DFT results

1. HfSiO4 (I41/amd), Cd on Hf's site: r2SCAN meta-GGA unpaired electrons (charge 0) 0.0, unpaired electrons (charge -1) 1, unpaired electrons (charge -2) 0.0
2. rhombohedral perovskite AlLaO3, titanium at the lanthanum position: r2SCAN meta-GGA (remark: the spin is unsure) unpaired electrons (charge +1) 0.0, unpaired electrons (charge 0) 1, unpaired electrons (charge -1) 2, local moment on the Ti atom (charge 0, in its PAW sphere) 0.89 μB, local moment on the Ti atom (charge -1, in its PAW sphere) 1.63 μB
3. tetragonal PbTiO3 (P4mm), Ce on Ti's site: r2SCAN meta-GGA unpaired electrons (charge +2) 0.0, unpaired electrons (charge 0) 0.0, unpaired electrons (charge -1) 1, local moment on the Ce atom (charge -1, in its PAW sphere) 0.69 μB
4. Al3GaP4 (P-43m, no. 215), bismuth at the gallium position, ordered phase of the alloy: r2SCAN meta-GGA unpaired electrons (charge +2) 0.0, unpaired electrons (charge +1) 1, unpaired electrons (charge 0) 0.0, local moment on the Bi atom (charge +1, in its PAW sphere) 0.00 μB
5. AlGa3P4 (P-43m, no. 215), cobalt at the aluminum position, ordered phase of the alloy: r2SCAN meta-GGA unpaired electrons (charge +1) 1, unpaired electrons (charge 0) 2, unpaired electrons (charge -1) 3, unpaired electrons (charge -2) 2, local moment on the Co atom (charge +1, in its PAW sphere) 0.92 μB, local moment on the Co atom (charge 0, in its PAW sphere) 1.62 μB
6. tetragonal BaTiO3 (P4mm), Pt on Ti's site: r2SCAN meta-GGA (remark: the perfect host is probably unstable at 0 K; the spin is unsure) unpaired electrons (charge +3) 3, unpaired electrons (charge +2) 2, unpaired electrons (charge +1) 1, unpaired electrons (charge 0) 0.0, unpaired electrons (charge -1) 1, unpaired electrons (charge -2) 0.0
7. ZnMgSe2 (P-4m2, no. 115), palladium in an interstitial position, ordered phase of the alloy: r²SCAN+rVV10 (remark: the spin is unsure; a lower state may be missing) unpaired electrons (charge +1) 1, unpaired electrons (charge 0) 0.0, local moment on the Pd atom (charge +1, in its PAW sphere) 0.54 μB
8. Zn4SeS3 (P-43m), Sn on Se's site, an ordered alloy: r2SCAN meta-GGA (remark: the spin is unsure) unpaired electrons (charge +4) 0.0, unpaired electrons (charge +1) 3, unpaired electrons (charge 0) 2, unpaired electrons (charge -1) 1, unpaired electrons (charge -2) 0.0, local moment on the Sn atom (charge +1, in its PAW sphere) 0.86 μB
9. rutile GeO2 (P4_2/mnm, no. 136), palladium in an interstitial position: r2SCAN meta-GGA (remark: the spin is unsure; a lower state may be missing) unpaired electrons (charge +4) 0.0, unpaired electrons (charge +3) 1, unpaired electrons (charge +2) 0.0, unpaired electrons (charge +1) 1, unpaired electrons (charge 0) 0.0, local moment on the Pd atom (charge +3, in its PAW sphere) 0.57 μB
10. monoclinic As2Se3 (P21/c), Ag on As's site, on the 4e site with 3 Se neighbours at a mean 2.42 Å: r²SCAN+rVV10 (remark: the spin is unsure) unpaired electrons (charge +2) 0.0, unpaired electrons (charge 0) 0.0, unpaired electrons (charge -1) 1, unpaired electrons (charge -2) 0.0, local moment on the Ag atom (charge -1, in its PAW sphere) 0.13 μB
11. AlInP2 (P-4m2, no. 115), rhodium at the aluminum position: r2SCAN meta-GGA (remark: the spin is unsure; a lower state may be missing) unpaired electrons (charge +1) 1, local moment on the Rh atom (charge +1, in its PAW sphere) 0.36 μB
12. Si2CN4 (Aea2), vanadium (V, which isn't a vacancy) on C's site: r2SCAN meta-GGA unpaired electrons (charge +2) 1, unpaired electrons (charge +1) 0.0, unpaired electrons (charge 0) 1, unpaired electrons (charge -2) 1, unpaired electrons (charge -3) 0.0, local moment on the V atom (charge +2, in its PAW sphere) -0.21 μB
13. rhombohedral Bi2Se3 (R-3m), interstitial Co: r²SCAN+rVV10 (remark: a lower state may be missing) unpaired electrons (charge +2) 3, unpaired electrons (charge +1) 2, local moment on the Co atom (charge +2, in its PAW sphere) 2.30 μB, local moment on the Co atom (charge +1, in its PAW sphere) 1.85 μB
14. rhombohedral Sb2Te3, niobium at the antimony position: r²SCAN+rVV10 (remark: the spin is unsure) unpaired electrons (charge +2) 0.0, unpaired electrons (charge +1) 1, unpaired electrons (charge 0) 2, local moment on the Nb atom (charge +1, in its PAW sphere) 0.93 μB, local moment on the Nb atom (charge 0, in its PAW sphere) 1.40 μB
15. Zn7MgSe8 (F-43m, no. 216), nitrogen in an interstitial position, ordered phase of the alloy: r2SCAN meta-GGA (remark: the spin is unsure; a lower state may be missing) unpaired electrons (charge +1) 2, unpaired electrons (charge 0) 1, unpaired electrons (charge -1) 0.0, local moment on the N atom (charge +1, in its PAW sphere) 0.65 μB, local moment on the N atom (charge 0, in its PAW sphere) 0.52 μB
16. C-type La2O3, hydrogen at the oxygen position: r2SCAN meta-GGA unpaired electrons (charge +1) 0.0, unpaired electrons (charge 0) 1
17. ordered inverse spinel SnZn2O4 (P4_122, no. 91), carbon in an interstitial position: r2SCAN meta-GGA (remark: a lower state may be missing; the spin is unsure) unpaired electrons (charge +4) 0.0, unpaired electrons (charge +2) 0.0, unpaired electrons (charge +1) 1, unpaired electrons (charge 0) 0.0, local moment on the C atom (charge +1, in its PAW sphere) 0.22 μB
18. luzonite Ga3AlAs4 (P-43m), C on Ga's site, an ordered alloy: r2SCAN meta-GGA unpaired electrons (charge +1) 0.0, unpaired electrons (charge 0) 1, unpaired electrons (charge -1) 0.0, local moment on the C atom (charge 0, in its PAW sphere) 0.13 μB
19. α-NbO2, phosphorus at the oxygen position, Wyckoff position 16f, coordinated by 3 Nb at 2.04 Å on average: r2SCAN meta-GGA unpaired electrons (charge 0) 1, local moment on the P atom (charge 0, in its PAW sphere) -0.01 μB
20. cubic TiSrO3, rhenium at the titanium position: r2SCAN meta-GGA (remark: the spin is unsure) unpaired electrons (charge +3) 0.0, unpaired electrons (charge +2) 1, unpaired electrons (charge +1) 2, unpaired electrons (charge 0) 3, unpaired electrons (charge -3) 0.0, local moment on the Re atom (charge +2, in its PAW sphere) 0.69 μB
21. Al8SbAs7 (F-43m, no. 216), carbon at the aluminum position, ordered alloy, 16e Wyckoff site, mixed As3Sb1 coordination shell, average bond length 2.49 Å: r2SCAN meta-GGA unpaired electrons (charge +1) 0.0, unpaired electrons (charge 0) 1, unpaired electrons (charge -1) 0.0, local moment on the C atom (charge 0, in its PAW sphere) 0.13 μB
22. B-Ta2O5 (C2/c, no. 15), cobalt in an interstitial position: r2SCAN meta-GGA (remark: a lower state may be missing) unpaired electrons (charge +5) 2, unpaired electrons (charge +4) 1, unpaired electrons (charge +3) 0.0, unpaired electrons (charge +2) 3, unpaired electrons (charge +1) 2
23. AlIn3As4 (P-43m, no. 215), manganese at the aluminum position, ordered phase of the alloy: r²SCAN+rVV10 unpaired electrons (charge 0) 4, unpaired electrons (charge -1) 5, local moment on the Mn atom (charge 0, in its PAW sphere) 3.97 μB, local moment on the Mn atom (charge -1, in its PAW sphere) 4.25 μB
24. wurtzite CdSe, platinum at the cadmium position: r²SCAN+rVV10 (remark: the spin is unsure) unpaired electrons (charge 0) 2, unpaired electrons (charge -1) 1, local moment on the Pt atom (charge 0, in its PAW sphere) 0.94 μB, local moment on the Pt atom (charge -1, in its PAW sphere) 0.53 μB
25. InAl3P4 (P-43m), Re on In's site, an ordered alloy: r2SCAN meta-GGA (remark: the spin is unsure) unpaired electrons (charge +2) 2, unpaired electrons (charge +1) 1, unpaired electrons (charge 0) 0.0, unpaired electrons (charge -1) 1, local moment on the Re atom (charge +2, in its PAW sphere) 1.40 μB, local moment on the Re atom (charge +1, in its PAW sphere) 0.73 μB
26. c-BN, palladium in an interstitial position: r2SCAN meta-GGA (remark: the spin is unsure; a lower state may be missing) unpaired electrons (charge +3) 1, unpaired electrons (charge +2) 0.0, unpaired electrons (charge 0) 0.0, unpaired electrons (charge -2) 0.0, local moment on the Pd atom (charge +3, in its PAW sphere) 0.07 μB
27. HfZrO4 (P21), Br on O's site, an ordered alloy, on the 2a site with 2 Zr + 1 Hf + 1 O neighbours at a mean 2.21 Å: r2SCAN meta-GGA unpaired electrons (charge +1) 0.0, unpaired electrons (charge 0) 1